Calculated properties

RbAuTe2 (P4/mbm) by r2SCAN+rVV10 => cell volume per atom 35 Å3/atom